Relaxed structures from a DFT study of these cases:
- an As vacancy with added 2 H near the interface of Al2O3 on As-terminated GaAs(001)
- an As vacancy near the interface of Al2O3 on As-terminated GaAs(001)

They can include metastable forms and reference structures, such as a clean host or a free molecule. Learned potentials proposed many of the starting structures, and made any amorphous part.

A periodic cell (Al56As55Ga48H6O78, charge +1), relaxed in r2SCAN:
243
Lattice="11.3358 0 0 0 11.3358 0 -0.0883 -0.3394 31.3893" pbc="T T T"
As 9.636 3.42 0.039
As 3.664 3.482 0.244
As 1.155 6.494 0.271
As 7.559 7.27 0.287
As 0.901 0.373 0.375
H 0.089 5.439 0.513
As 10.364 9.984 0.551
As 4.882 10.116 0.729
As 6.595 0.55 0.909
Ga 8.605 5.248 1.386
Ga 11.19 2.489 1.616
Ga 5.415 2.645 1.739
Ga 2.74 5.23 1.683
Ga 0.076 8.034 1.813
Ga 5.93 8.142 1.869
Ga 2.791 10.986 1.88
Ga 8.614 10.905 2.074
As 7.11 3.937 2.994
As 4.274 6.698 3.042
As 1.354 3.814 3.148
As 9.875 6.644 3.111
As 1.48 9.451 3.246
As 4.165 1.133 3.273
As 9.974 1.128 3.29
As 7.18 9.503 3.441
Ga 5.693 5.291 4.491
Ga 8.45 2.541 4.572
Ga 11.312 5.265 4.552
Ga 2.909 8.035 4.612
Ga 0.044 10.938 4.626
Ga 2.756 2.508 4.674
Ga 8.591 8.011 4.706
Ga 5.647 11.006 4.655
As 7.095 1.084 6.025
As 4.276 3.907 5.992
As 9.899 3.893 6.025
As 7.076 6.648 6.035
As 1.434 6.651 6.002
As 4.26 9.524 6.029
As 9.981 9.512 6.049
As 1.421 1.018 6.07
Ga -0.018 2.446 7.432
Ga 5.671 2.486 7.437
Ga 2.859 5.276 7.439
Ga 0.06 8.098 7.446
Ga 5.696 8.12 7.431
Ga 8.528 10.958 7.418
Ga 8.505 5.279 7.469
Ga 2.853 10.937 7.468
As 1.431 3.844 8.846
As 4.276 6.707 8.846
As 7.117 9.538 8.847
As 4.281 1.037 8.86
As 9.935 1.026 8.865
As 7.096 3.869 8.882
As 9.943 6.707 8.86
As 1.446 9.514 8.885
Ga 2.848 2.434 10.276
Ga 8.533 2.457 10.272
Ga 0.023 5.272 10.255
Ga 5.696 5.317 10.274
Ga 2.865 8.092 10.279
Ga 8.526 8.124 10.28
Ga 0.01 10.928 10.284
Ga 5.715 10.965 10.273
As 1.436 1.01 11.701
As 7.149 1.045 11.695
As 4.271 3.897 11.669
As 9.918 3.909 11.698
As 1.455 6.655 11.688
As 7.115 6.707 11.725
As 4.301 9.506 11.669
As 9.929 9.52 11.719
Ga 5.761 2.547 13.036
Ga -0.012 2.46 13.057
Ga 2.88 5.274 13.139
Ga -0.006 8.028 13.078
Ga 5.721 8.147 13.135
Ga 2.876 10.886 13.073
Ga 8.545 5.34 13.19
Ga 8.541 10.968 13.152
As 4.396 1.048 14.363
As 9.987 1.076 14.528
As 1.426 3.843 14.538
As 1.459 9.396 14.454
As 7.12 3.885 14.612
As 4.306 6.694 14.592
As 9.983 6.699 14.632
As 7.123 9.534 14.556
Ga 2.636 2.059 15.607
Ga 0.119 10.886 15.846
Ga 5.732 11.032 15.906
Ga 2.708 7.964 16.042
Ga 8.576 2.409 16.107
Ga -0.028 5.131 16.059
As 5.513 5.105 16.073
Ga 8.564 8.183 16.073
As 3.752 10.066 17.091
As 9.579 10.144 17.109
Ga 6.985 6.731 17.204
As 1.911 0.547 17.318
As 7.046 1.002 17.536
As 10.16 3.528 17.585
As 1.407 6.461 17.568
H 5.956 2.086 17.696
H 0.35 7.536 17.744
Al 8.889 5.483 18.212
Al 9.963 9.86 19.394
Al 4.074 10.518 19.39
Al 6.587 7.093 19.526
O 9.632 6.066 19.708
O 5.208 0.472 20.036
O 10.84 8.344 19.959
O 8.322 10.156 20.088
O 2.432 10.486 20.113
Al 7.209 0.196 20.202
O 2.249 7.662 20.228
O 2.635 2.044 20.289
O 5.08 6.412 20.362
Al 1.13 9.147 20.378
O -0.044 10.694 20.414
Al 1.368 0.633 20.473
O 5.368 3.365 20.495
Al 1.517 5.99 20.5
O 4.811 9.233 20.475
O 8.14 1.731 20.558
Al 4.34 1.914 20.628
O 0.18 2.007 20.622
O 0.311 4.665 20.6
O 2.805 4.737 20.676
Al 3.933 7.697 20.729
O 7.897 4.602 20.799
O 7.712 7.685 20.779
Al 1.479 3.336 20.938
Al 9.575 7.445 20.931
Al 7.061 3.088 21.004
Al 9.892 4.783 20.97
Al 4.507 4.871 21.151
H 7.564 5.414 21.206
Al 9.91 1.688 21.294
H 4.658 9.769 21.351
Al 7.788 9.245 21.795
O 9.655 3.279 22.095
O 9.526 8.931 22.126
O 7.154 10.953 22.08
O 9.746 6.102 22.183
O 1.01 9.102 22.156
O 1.705 0.626 22.304
O 4.344 1.691 22.392
O 1.314 6.373 22.36
Al 10.854 10.146 22.386
O 10.042 0.419 22.491
O 3.722 7.75 22.469
O 6.912 2.818 22.746
O 4.812 4.954 22.816
O 4.238 10.26 22.774
O 1.478 3.457 22.861
Al 3.336 0.337 22.988
Al 2.006 7.898 22.965
O 6.643 8.538 23.168
Al 4.901 8.78 23.329
Al 8.54 3.053 23.472
Al 1.34 1.828 23.599
Al 5.457 2.292 23.616
Al 1.299 5.11 23.606
Al 7.547 0.172 23.73
Al 9.524 5.954 23.904
O 11.187 10.362 24.179
O 8.607 1.537 24.282
O 6.017 0.78 24.426
O 8.477 4.53 24.369
O 2.738 1.069 24.488
Al 4.583 5.109 24.549
O 8.727 7.402 24.456
Al 10.035 0.418 24.59
O -0.045 1.81 24.63
O 11.096 5.386 24.599
O 2.69 5.645 24.57
O 2.041 8.512 24.623
O 8.659 10.396 24.571
Al 6.74 7.666 24.832
O 4.881 3.326 24.86
O 4.902 8.237 24.979
O 6.289 5.95 25.067
Al 9.104 8.878 25.365
Al 0.756 9.525 25.379
Al 3.427 8.974 25.836
Al 7.499 4.91 25.859
O 4.229 10.552 25.955
Al 5.624 0.259 26.085
Al 2.852 0.521 26.195
O 7.557 8.519 26.276
O 10.722 8.741 26.281
Al -0.021 1.975 26.433
O 4.115 5.02 26.434
Al 10.82 5.1 26.42
Al 2.684 6.004 26.36
O 1.898 10.321 26.395
O 10.298 0.493 26.507
O 9.016 5.628 26.615
Al 4.708 3.371 26.672
O 4.481 1.489 26.812
O 1.724 1.867 26.793
O 10.602 3.469 26.939
O 6.533 3.798 26.916
O 7.024 -0.006 26.98
O 1.093 5.605 26.969
O 3.118 7.648 26.962
Al 7.703 8.385 28.004
Al 11.116 8.664 28.109
Al 10.328 0.288 28.285
O 3.744 3.13 28.386
Al 8.847 5.64 28.407
Al 1.76 2.356 28.544
O 7.418 6.71 28.474
O 9.404 8.58 28.614
Al 6.957 0.109 28.698
Al 4.452 1.381 28.744
O 11.212 1.762 28.664
Al 6.801 3.549 28.702
O 1.031 7.6 28.696
O 0.2 10.321 28.657
O 8.466 3.998 28.849
O 10.54 5.48 28.763
Al 2.953 7.678 28.762
Al 1.031 5.72 28.919
O 5.141 -0.264 28.981
O 2.668 0.862 29.029
O 6.236 1.909 28.983
O 8.818 -0.019 29.144
Al 10.551 3.529 29.086
O 1.077 3.871 29.139
O 2.904 5.869 29.055
O 4.842 7.76 29.271
O 7.107 9.506 29.254
O 5.652 4.835 29.357
O 2.951 9.404 29.36
Al 1.76 10.721 29.547
Al 3.899 4.464 29.611
Al 6.105 6.537 29.726
Al 4.767 9.516 29.73
Al 8.809 9.685 29.983
H 6.884 0.38 30.838

A periodic cell (Al56As55Ga48H6O78, charge -1), relaxed in r2SCAN:
243
Lattice="11.3358 0 0 0 11.3358 0 -0.0883 -0.3394 31.3893" pbc="T T T"
As 9.644 3.437 0.04
As 3.665 3.522 0.251
As 1.149 6.513 0.284
As 7.535 7.251 0.33
As 0.89 0.364 0.394
H 0.075 5.454 0.476
As 10.339 9.981 0.565
As 4.86 10.102 0.743
As 6.564 0.542 0.945
Ga 8.57 5.222 1.409
Ga 11.158 2.471 1.637
Ga 2.705 5.224 1.711
Ga 5.374 2.634 1.767
Ga 0.038 8.015 1.837
Ga 5.89 8.116 1.892
Ga 2.759 10.961 1.906
Ga 8.576 10.882 2.1
As 7.072 3.907 3.025
As 9.834 6.619 3.135
As 4.229 6.68 3.081
As 1.314 3.794 3.172
As 4.122 1.11 3.299
As 9.933 1.107 3.315
As 1.437 9.429 3.275
As 7.137 9.475 3.469
Ga 5.64 5.251 4.525
Ga 8.396 2.501 4.612
Ga 11.257 5.232 4.587
Ga 2.701 2.473 4.708
Ga 2.849 8.003 4.654
Ga 8.536 7.97 4.74
Ga -0.011 10.906 4.663
Ga 5.594 10.968 4.692
As 4.22 3.865 6.028
As 1.372 6.614 6.041
As 1.363 0.982 6.105
As 7.039 1.039 6.065
As 9.835 3.86 6.06
As 7.02 6.598 6.066
As 4.199 9.488 6.068
As 9.923 9.471 6.082
Ga 5.602 2.429 7.486
Ga 11.246 2.403 7.471
Ga 2.789 5.226 7.484
Ga 8.426 5.223 7.529
Ga -0.015 8.051 7.499
Ga 5.622 8.053 7.468
Ga 2.781 10.892 7.521
Ga 8.459 10.898 7.472
As 4.208 0.985 8.911
As 9.865 0.978 8.899
As 1.355 3.796 8.88
As 7.011 3.804 8.939
As 4.2 6.65 8.891
As 9.861 6.659 8.909
As 1.372 9.462 8.933
As 7.036 9.459 8.878
Ga 2.764 2.388 10.334
Ga 8.448 2.375 10.338
Ga 5.585 5.232 10.347
Ga 11.277 5.217 10.308
Ga 2.784 8.028 10.342
Ga 5.62 10.861 10.316
Ga 11.274 10.89 10.341
Ga 8.421 8.049 10.354
As 7.053 0.917 11.718
As 9.85 3.832 11.729
As 1.375 6.589 11.741
As 4.191 9.444 11.743
As 9.837 9.481 11.75
As 1.38 0.948 11.762
As 4.137 3.842 11.756
As 7.01 6.605 11.782
Ga 5.62 2.383 13.036
Ga 11.297 2.432 13.111
Ga 11.241 7.99 13.093
Ga 5.549 7.999 13.193
Ga 2.799 10.842 13.211
Ga 8.438 10.871 13.243
Ga 2.722 5.207 13.299
Ga 8.428 5.186 13.251
As 4.271 0.999 14.496
As 9.905 1.066 14.543
As 6.959 3.683 14.549
As 1.29 9.378 14.546
As 9.869 6.679 14.589
As 6.983 9.373 14.595
As 1.288 3.738 14.691
As 4.17 6.622 14.72
Ga 0.01 10.968 15.906
Ga 2.832 2.298 16.003
Ga 5.676 10.93 15.956
Ga 8.46 2.392 16.068
Ga 5.577 5.08 16.079
Ga 11.076 5.12 16.085
Ga 8.312 7.933 16.136
Ga 2.623 7.994 16.107
As 9.416 10.041 17.159
As 3.66 10.086 17.235
As 1.796 0.489 17.405
Al 7.488 5.923 17.358
As 7.545 0.426 17.468
As 4.099 3.713 17.493
As 9.373 4.095 17.555
As 1.251 6.461 17.601
H 5.192 2.648 17.656
H 0.197 7.554 17.734
H 10.243 6.291 18.993
H 5.502 6.199 19.377
Al 10.043 9.913 19.477
Al 4.28 10.443 19.564
Al 7.819 6.331 19.814
O 9.729 6.256 19.813
O 5.367 0.523 20.026
O 10.982 8.425 20.018
O 4.952 6.274 20.208
O 2.358 7.726 20.214
O 8.457 10.222 20.213
O 2.601 10.56 20.239
Al 7.277 0.232 20.278
O 2.709 2.097 20.314
O 5.092 9.124 20.324
Al 1.463 0.712 20.372
Al 1.303 9.233 20.409
O 0.069 10.761 20.411
O 0.22 2.078 20.543
O 5.465 3.393 20.539
Al 1.583 6.057 20.472
O 8.199 1.791 20.56
Al 4.436 1.937 20.588
O 0.32 4.741 20.576
Al 4.099 7.783 20.633
O 2.787 4.741 20.71
O 8.034 4.761 20.767
Al 1.5 3.396 20.911
O 8.062 7.704 20.932
Al 7.202 3.255 20.982
Al 9.908 4.811 21.018
Al 4.49 4.811 21.15
Al 9.861 7.617 21.211
Al 9.964 1.759 21.265
Al 7.916 9.292 21.816
O 9.711 3.324 22.123
O 7.228 11.004 22.131
O 1.136 9.189 22.179
O 1.672 0.715 22.295
O 9.957 6.139 22.257
O 1.394 6.464 22.347
O 9.708 9.089 22.268
O 4.401 1.683 22.371
O 3.861 7.763 22.388
Al 11.047 10.323 22.407
O 10.136 0.536 22.503
O 6.981 2.89 22.732
O 1.472 3.534 22.848
O 4.817 4.981 22.8
Al 2.164 7.972 22.928
Al 3.301 0.405 22.983
O 6.753 8.621 23.157
Al 4.998 8.882 23.183
O 4.048 10.27 23.151
Al 8.586 3.088 23.481
Al 1.337 1.918 23.591
Al 5.517 2.324 23.577
Al 1.341 5.19 23.58
Al 7.607 0.214 23.768
Al 9.591 5.973 23.944
O -0.025 10.508 24.201
O 8.652 1.586 24.316
O 6.075 0.834 24.444
O 8.547 4.557 24.399
O 2.739 1.188 24.491
Al 4.629 5.141 24.525
O 8.781 7.426 24.451
Al 10.096 0.494 24.611
O 11.165 5.429 24.645
O 2.741 5.68 24.559
O 2.096 8.509 24.625
O 8.747 10.459 24.61
O -0.024 1.93 24.657
O 4.955 3.362 24.842
Al 6.768 7.712 24.788
O 4.984 8.278 24.877
O 6.336 5.987 25.054
Al 9.153 8.91 25.343
Al 0.835 9.563 25.348
Al 3.544 8.998 25.731
Al 7.544 4.957 25.854
O 4.267 10.586 26.049
Al 5.656 0.301 26.085
Al 2.875 0.564 26.173
O 10.78 8.788 26.246
Al 2.736 6.057 26.329
O 7.601 8.554 26.258
Al 0.037 2.05 26.441
O 4.154 5.051 26.427
Al 10.882 5.151 26.448
O 1.906 10.399 26.388
O 10.343 0.588 26.537
Al 4.759 3.409 26.648
O 9.066 5.674 26.627
O 4.525 1.545 26.818
O 1.768 1.919 26.831
O 6.58 3.849 26.921
O 3.203 7.7 26.923
O 7.052 0.037 26.993
O 10.663 3.528 27.012
O 1.162 5.652 26.988
Al 7.748 8.442 27.984
Al 11.172 8.73 28.066
Al 10.383 0.365 28.299
O 3.781 3.175 28.405
Al 8.894 5.694 28.413
O 7.472 6.774 28.494
Al 1.813 2.41 28.576
O 9.459 8.643 28.583
Al 6.997 0.165 28.706
Al 4.492 1.428 28.742
O -0.061 1.814 28.736
Al 6.838 3.605 28.704
O 1.083 7.663 28.668
Al 3.007 7.74 28.717
O 0.233 10.376 28.665
O 10.589 5.542 28.774
O 8.497 4.064 28.871
Al 1.086 5.783 28.92
O 5.189 -0.208 29.022
O 6.279 1.962 28.993
O 8.864 0.054 29.15
O 2.713 0.911 29.071
Al 10.613 3.582 29.092
O 2.954 5.941 29.079
O 1.134 3.936 29.164
O 4.895 7.826 29.249
O 7.174 9.558 29.253
O 5.683 4.889 29.354
O 2.983 9.454 29.354
Al 1.793 10.77 29.549
Al 3.933 4.516 29.616
Al 6.139 6.591 29.721
Al 4.786 9.568 29.735
Al 8.872 9.751 29.945
H 6.872 0.374 30.881

A periodic cell (Al56As55Ga48H6O78, charge -1), relaxed in r2SCAN:
243
Lattice="11.3358 0 0 0 11.3358 0 -0.0883 -0.3394 31.3893" pbc="T T T"
As 9.644 3.45 0.041
As 3.677 3.533 0.239
As 1.173 6.533 0.273
As 7.541 7.269 0.298
As 0.898 0.377 0.379
H 0.104 5.474 0.486
As 10.351 9.994 0.549
As 4.878 10.119 0.728
As 6.587 0.56 0.922
Ga 8.595 5.253 1.406
Ga 11.184 2.5 1.629
Ga 2.737 5.25 1.702
Ga 5.406 2.66 1.752
Ga 0.074 8.039 1.832
Ga 5.921 8.143 1.886
Ga 2.787 10.988 1.893
Ga 8.607 10.91 2.091
As 7.108 3.934 3.021
As 9.873 6.644 3.131
As 4.272 6.702 3.077
As 1.354 3.818 3.167
As 4.162 1.136 3.288
As 9.974 1.13 3.31
As 1.478 9.455 3.269
As 7.178 9.5 3.462
Ga 5.692 5.285 4.532
Ga 8.45 2.535 4.612
Ga 11.309 5.262 4.588
Ga 2.754 2.506 4.707
Ga 2.904 8.037 4.653
Ga 8.591 8.006 4.741
Ga 0.044 10.939 4.665
Ga 5.645 11.002 4.689
As 4.279 3.896 6.031
As 1.434 6.644 6.04
As 1.427 1.01 6.11
As 7.096 1.073 6.063
As 9.9 3.886 6.065
As 7.087 6.631 6.074
As 4.262 9.518 6.071
As 9.986 9.501 6.086
Ga -0.015 2.435 7.487
Ga 5.672 2.468 7.495
Ga 2.861 5.267 7.492
Ga 8.504 5.256 7.54
Ga 0.062 8.086 7.506
Ga 5.705 8.101 7.478
Ga 2.856 10.928 7.535
Ga 8.531 10.94 7.472
As 4.291 1.022 8.926
As 9.939 1.006 8.911
As 1.441 3.828 8.893
As 4.294 6.685 8.892
As 9.946 6.692 8.92
As 1.457 9.491 8.947
As 7.121 9.514 8.894
As 7.098 3.83 8.953
Ga 0.032 5.25 10.323
Ga 5.727 10.932 10.349
Ga 2.854 2.425 10.36
Ga 8.533 2.402 10.368
Ga 5.686 5.275 10.356
Ga 2.906 8.078 10.353
Ga 8.523 8.104 10.363
Ga 0.016 10.916 10.356
As 9.93 3.869 11.744
As 1.501 6.622 11.727
As 1.444 0.988 11.763
As 7.168 0.957 11.801
As 4.269 3.872 11.772
As 7.102 6.676 11.787
As 4.317 9.503 11.759
As 9.928 9.513 11.789
Ga 0.015 2.449 13.141
Ga 5.748 2.45 13.123
Ga 0.053 8.028 13.086
Ga 8.545 5.288 13.238
Ga 5.706 8.098 13.238
Ga 2.902 10.912 13.191
Ga 2.838 5.235 13.284
Ga 8.546 10.877 13.351
As 4.352 1.052 14.521
As 1.46 9.406 14.509
As 10.019 1.069 14.628
As 1.468 3.702 14.647
As 7.133 3.808 14.647
As 10.074 6.655 14.572
As 4.282 6.703 14.713
As 7.146 9.345 14.767
Ga 5.297 4.827 15.936
Ga 0.197 10.923 15.931
Ga 5.708 10.961 15.967
Ga 3.008 2.386 16.128
Ga 0.005 5.066 16.052
Ga 2.693 8.004 16.137
Ga 8.562 2.408 16.159
Ga 8.787 8.005 16.231
As 9.638 10.119 17.114
As 3.716 10.086 17.228
As 1.916 0.538 17.424
As 7.072 0.935 17.547
As 9.819 3.898 17.623
As 1.291 6.506 17.602
H 0.181 7.553 17.642
As 4.014 3.949 17.657
H 5.987 2.005 17.757
Al 8.706 6.088 17.827
Al 10.035 9.832 19.382
Al 4.226 10.367 19.563
O 9.357 6.319 19.68
Al 7.287 6.166 19.793
O 5.281 0.436 20.038
O 10.989 8.33 20
Al 7.218 0.197 20.093
O 8.338 10.082 20.1
O 2.36 7.702 20.205
O 2.554 10.525 20.24
Al 1.393 0.687 20.323
O 2.614 2.105 20.299
Al 1.457 6.073 20.325
O 5.051 9.06 20.347
Al 1.267 9.195 20.392
O 0.01 10.7 20.39
O 8.134 1.73 20.51
Al 4.335 1.852 20.527
O 0.137 2.046 20.499
O 5.358 3.297 20.549
O 0.187 4.766 20.491
O 2.681 4.764 20.628
O 5.202 6.259 20.676
Al 4.06 7.733 20.683
Al 1.363 3.404 20.831
O 7.788 4.706 20.76
Al 9.719 4.846 20.799
Al 7.092 3.138 20.966
Al 9.761 7.517 21.029
Al 4.344 4.656 21.116
O 7.693 7.571 21.1
Al 9.882 1.744 21.215
H 5.403 6.246 21.657
Al 7.843 9.386 21.784
O 9.581 3.329 22.012
H 7.438 7.216 21.968
O 9.793 6.109 22.145
O 9.592 9.012 22.115
O 7.182 11.022 22.085
O 1.074 9.162 22.161
O 1.586 0.69 22.259
O 4.316 1.635 22.336
O 1.301 6.446 22.285
Al 10.957 10.269 22.326
O 10.049 0.493 22.444
O 3.793 7.748 22.434
O 6.894 2.816 22.719
O 1.389 3.526 22.773
O 4.73 4.953 22.765
Al 3.204 0.38 22.946
Al 2.07 7.927 22.91
O 6.668 8.605 23.159
Al 4.907 8.89 23.223
O 3.941 10.255 23.199
Al 8.517 3.081 23.415
Al 1.275 1.915 23.53
Al 1.263 5.175 23.505
Al 5.425 2.262 23.556
Al 7.549 0.23 23.727
Al 9.527 5.959 23.853
O 11.197 10.432 24.138
O 8.609 1.584 24.273
O 8.471 4.554 24.334
O 6.014 0.796 24.428
O 8.732 7.415 24.397
O 2.672 1.194 24.451
Al 4.535 5.104 24.502
O 2.662 5.647 24.508
Al 10.036 0.467 24.552
O 11.257 1.891 24.603
O 11.09 5.414 24.565
O 2.001 8.438 24.61
O 8.665 10.438 24.555
O 4.883 3.336 24.806
Al 6.67 7.723 24.827
O 4.912 8.297 24.91
O 6.266 5.982 25.006
Al 9.096 8.895 25.303
Al 0.749 9.52 25.292
Al 3.429 9.025 25.734
Al 7.488 4.95 25.804
Al 5.611 0.286 26.081
Al 2.826 0.557 26.128
O 4.213 10.587 26.062
O 7.562 8.534 26.245
O 10.711 8.773 26.227
Al 2.662 6.063 26.28
O 1.87 10.357 26.288
Al -0.021 2.028 26.388
O 4.079 5.041 26.378
Al 10.82 5.131 26.367
O 10.296 0.558 26.493
Al 4.7 3.402 26.622
O 9.011 5.652 26.586
O 4.482 1.543 26.789
O 1.709 1.887 26.795
O 10.619 3.514 26.943
O 6.522 3.853 26.881
O 1.083 5.657 26.934
O 3.136 7.693 26.903
O 7.015 0.02 26.978
Al 7.718 8.435 27.977
Al 11.127 8.722 28.048
Al 10.339 0.349 28.264
O 3.741 3.174 28.371
Al 8.851 5.671 28.376
Al 1.751 2.392 28.535
O 7.438 6.762 28.468
O 1.034 7.65 28.647
O 9.421 8.642 28.577
O 0.211 10.373 28.624
Al 6.958 0.156 28.692
Al 4.448 1.424 28.714
O 11.214 1.81 28.697
Al 6.792 3.598 28.665
Al 2.964 7.725 28.699
O 8.458 4.038 28.834
O 10.538 5.524 28.767
Al 1.034 5.77 28.872
O 5.149 -0.212 29.005
O 2.668 0.908 29.038
O 6.237 1.957 28.959
O 2.904 5.923 29.033
O 8.829 0.038 29.13
Al 10.564 3.576 29.08
O 1.088 3.924 29.119
O 4.855 7.81 29.239
O 7.131 9.549 29.24
O 5.647 4.888 29.322
O 2.949 9.444 29.334
Al 1.76 10.763 29.537
Al 3.894 4.512 29.585
Al 6.111 6.583 29.707
Al 4.755 9.559 29.718
Al 8.834 9.741 29.949
H 6.893 0.385 30.853

A periodic cell (Al56As55Ga48H6O78, charge -1), relaxed in r2SCAN:
243
Lattice="11.3358 0 0 0 11.3358 0 -0.0883 -0.3394 31.3893" pbc="T T T"
As 9.664 3.45 0.02
As 3.699 3.537 0.225
As 1.181 6.528 0.264
As 7.55 7.257 0.297
As 0.91 0.365 0.376
H 0.11 5.466 0.458
As 10.36 9.982 0.545
As 4.884 10.105 0.721
As 6.59 0.546 0.928
Ga 8.598 5.236 1.399
Ga 11.185 2.483 1.621
Ga 2.736 5.234 1.698
Ga 5.407 2.645 1.755
Ga 0.075 8.018 1.832
Ga 5.922 8.124 1.88
Ga 2.79 10.967 1.893
Ga 8.609 10.889 2.092
As 7.111 3.914 3.023
As 9.871 6.622 3.132
As 4.27 6.682 3.078
As 1.353 3.797 3.164
As 4.16 1.115 3.291
As 9.974 1.112 3.308
As 1.477 9.434 3.27
As 7.176 9.476 3.462
Ga 5.686 5.26 4.535
Ga 8.444 2.507 4.617
Ga 11.302 5.233 4.591
Ga 2.746 2.478 4.711
Ga 2.897 8.011 4.658
Ga 8.581 7.977 4.746
Ga 0.037 10.914 4.667
Ga 5.638 10.974 4.695
As 4.271 3.866 6.036
As 1.426 6.614 6.046
As 1.418 0.98 6.118
As 7.088 1.043 6.07
As 9.893 3.855 6.074
As 7.077 6.6 6.084
As 4.253 9.488 6.081
As 9.978 9.473 6.09
Ga 5.657 2.433 7.504
Ga 11.307 2.397 7.5
Ga 2.847 5.23 7.5
Ga 0.048 8.052 7.514
Ga 5.688 8.064 7.493
Ga 2.841 10.891 7.547
Ga 8.517 10.904 7.482
Ga 8.489 5.22 7.552
As 4.276 0.985 8.938
As 9.924 0.965 8.927
As 1.426 3.792 8.906
As 4.273 6.644 8.911
As 9.93 6.657 8.93
As 7.109 9.475 8.906
As 7.08 3.791 8.968
As 1.438 9.452 8.963
Ga 0.009 5.209 10.336
Ga 2.834 2.383 10.374
Ga 8.512 2.356 10.385
Ga 5.664 5.231 10.377
Ga 2.876 8.029 10.375
Ga 8.505 8.061 10.381
Ga -0.009 10.867 10.379
Ga 5.708 10.887 10.361
As 1.419 0.948 11.777
As 7.151 0.9 11.82
As 4.242 3.826 11.797
As 9.905 3.83 11.759
As 1.461 6.576 11.759
As 7.085 6.631 11.806
As 4.297 9.453 11.768
As 9.906 9.459 11.823
Ga 5.726 2.391 13.134
Ga 0.008 7.963 13.146
Ga -0.014 2.409 13.156
Ga 2.873 10.854 13.191
Ga 2.797 5.184 13.313
Ga 8.52 5.24 13.265
Ga 5.687 8.054 13.255
Ga 8.516 10.814 13.392
As 4.325 0.982 14.517
As 1.443 9.353 14.529
As 9.999 1.025 14.646
As 1.419 3.653 14.686
As 7.107 3.752 14.659
As 10.026 6.586 14.652
As 4.258 6.653 14.721
As 7.127 9.263 14.813
Ga 5.249 4.755 15.924
Ga 0.171 10.864 15.944
Ga 5.671 10.888 15.966
Ga 2.983 2.314 16.113
Ga -0.033 5.013 16.135
Ga 8.533 2.353 16.175
Ga 2.683 7.955 16.155
Ga 8.745 7.88 16.364
As 9.591 10.064 17.096
As 3.699 10.034 17.268
As 1.891 0.485 17.434
As 7.024 0.898 17.521
As 3.97 3.876 17.645
As 1.31 6.458 17.637
H 5.941 1.974 17.713
As 9.74 3.833 17.702
H 0.208 7.511 17.709
Al 8.595 5.993 18.078
Al 10.011 9.863 19.367
Al 4.216 10.388 19.604
O 9.443 6.195 19.757
Al 6.815 6.294 19.807
Al 7.189 0.245 20.047
O 5.269 0.473 20.024
O 10.926 8.361 19.982
O 8.325 10.153 20.079
O 2.362 7.743 20.206
Al 1.391 0.697 20.326
O 2.626 2.094 20.281
Al 1.585 6.074 20.342
O 5.076 6.315 20.299
O 2.539 10.537 20.258
O 5.058 9.123 20.447
Al 1.236 9.203 20.381
O -0.004 10.727 20.375
O 8.107 1.795 20.451
Al 4.345 1.907 20.511
O 0.163 2.086 20.519
O 5.367 3.336 20.526
O 0.351 4.757 20.488
O 2.786 4.764 20.703
Al 4.09 7.732 20.663
Al 9.986 4.889 20.833
Al 1.478 3.399 20.861
Al 7.076 3.172 20.969
Al 9.707 7.522 21.012
O 7.667 7.641 21.012
Al 9.876 1.778 21.14
Al 4.481 4.829 21.101
O 7.284 4.979 21.154
Al 7.828 9.447 21.748
O 9.481 3.417 21.878
H 7.364 7.331 21.887
H 6.751 5.121 21.981
O 9.56 9.042 22.095
O 1.036 9.172 22.149
O 7.178 11.081 22.07
O 9.86 6.133 22.167
O 1.599 0.709 22.261
O 4.331 1.649 22.321
O 1.339 6.453 22.285
Al 10.924 10.299 22.304
O 10.028 0.546 22.393
O 3.795 7.741 22.413
O 6.917 2.807 22.713
O 1.416 3.537 22.793
O 4.946 5.005 22.75
Al 3.223 0.387 22.931
Al 2.081 7.96 22.878
O 6.696 8.633 23.125
Al 4.923 8.891 23.158
O 3.933 10.251 23.218
Al 8.534 3.112 23.393
Al 1.302 1.923 23.541
Al 5.431 2.274 23.548
Al 1.322 5.196 23.514
Al 7.573 0.275 23.706
Al 9.58 6.001 23.875
O 11.193 10.471 24.115
O 8.642 1.63 24.264
O 8.507 4.585 24.304
O 6.039 0.822 24.427
O 2.709 1.212 24.441
O 8.77 7.455 24.387
Al 4.619 5.146 24.473
O 2.743 5.651 24.485
Al 10.048 0.499 24.578
O -0.057 1.912 24.607
O 11.141 5.435 24.576
O 2.013 8.454 24.585
O 8.678 10.485 24.552
O 4.906 3.365 24.788
Al 6.698 7.758 24.799
O 4.94 8.312 24.865
O 6.323 6.015 25.009
Al 9.118 8.938 25.289
Al 0.769 9.55 25.254
Al 3.463 9.047 25.686
Al 7.533 4.972 25.795
Al 5.644 0.301 26.077
Al 2.86 0.574 26.117
O 4.245 10.602 26.067
O 7.584 8.569 26.227
O 10.737 8.809 26.206
O 1.889 10.388 26.248
Al 2.727 6.082 26.257
Al 0.015 2.047 26.397
O 4.148 5.076 26.374
Al 10.873 5.158 26.385
O 10.318 0.583 26.494
Al 4.739 3.427 26.604
O 9.052 5.676 26.563
O 4.519 1.566 26.781
O 1.747 1.91 26.786
O 10.652 3.536 26.943
O 6.568 3.865 26.862
O 1.154 5.664 26.919
O 3.176 7.721 26.874
O 7.047 0.042 26.977
Al 7.745 8.463 27.958
Al 11.162 8.745 28.023
Al 10.371 0.369 28.264
O 3.764 3.194 28.363
Al 8.887 5.701 28.354
Al 1.802 2.42 28.526
O 7.474 6.788 28.452
Al 6.832 3.619 28.65
O 1.071 7.671 28.62
O 9.454 8.665 28.555
O 0.244 10.393 28.611
Al 6.991 0.179 28.691
Al 4.482 1.445 28.707
O 11.253 1.829 28.679
O 10.583 5.552 28.713
Al 3.003 7.751 28.67
O 8.496 4.069 28.819
Al 1.081 5.793 28.857
O 5.183 -0.188 29.007
O 2.701 0.925 29.031
O 6.272 1.981 28.952
O 2.945 5.951 29.031
O 8.862 0.06 29.129
Al 10.6 3.595 29.055
O 1.121 3.947 29.109
O 4.893 7.835 29.212
O 7.166 9.568 29.232
O 5.681 4.905 29.301
O 2.981 9.464 29.316
Al 1.791 10.781 29.528
Al 3.93 4.532 29.578
Al 6.142 6.603 29.686
Al 4.784 9.577 29.706
Al 8.867 9.757 29.934
H 6.903 0.378 30.862
